## GaP, vanadium atom occupying a Ga lattice site, charge q = 0, 2S = 2
GGA-PBEsol results
remark: from a small supercell, whose images affect the defect strongly
V–P distance to the 4 nearest P neighbors: 2.34 Å
harmonic vanadium–phosphorus stretch constant for the 4 closest phosphorus atoms: 8.0 eV/Å²